DFT results

We ran r2SCAN on an O atom (bonded to 2 In and 2 Zn; 2.70 Å from the defect) at an O vacancy holding one H (charge -1; as H on metal; the missing O was bonded to 2 In and 2 Zn; nearest metals Zn at 1.9 Å, In at 1.9 Å, Zn at 2.4 Å, In at 2.6 Å and Zn at 3.0 Å) in amorphous indium zinc oxide with an atomic In:Zn ratio of 1:2 (remark: not checked against measurements; a learned potential made the glass; it may ionize in a larger cell; metals trap two of the electrons, and in HSE06 such forms are almost never as stable as charge +1; without the cell's charged background, about 0.2 eV higher per unit of positive charge; with the core hole its sign may differ) and found that its initial-state ΔBE(O 1s) vs. the O mean in the defect-free film is 0.34 eV and its initial-state ΔBE(O 1s) vs. the same atom without the defect is 0.02 eV.
When an O atom (bonded to 1 In and 3 Zn; 3.44 Å from the defect) at interstitial H (charge -1; as a hydroxyl; nearest metals Zn at 2.3 Å, Zn at 2.4 Å, Zn at 2.5 Å, Zn at 2.5 Å and Zn at 2.5 Å) in amorphous indium zinc oxide with an atomic In:Zn ratio of 1:3 is calculated with r2SCAN (remark: not checked against measurements; a learned potential made the glass; it may ionize in a larger cell; metals trap two of the electrons, and in HSE06 such forms are almost never as stable as charge +1; without the cell's charged background, about 0.2 eV higher per unit of positive charge; with the core hole its sign may differ), the initial-state ΔBE(O 1s) vs. the O mean in the defect-free film is -0.53 eV and the initial-state ΔBE(O 1s) vs. the same atom without the defect is 0.06 eV.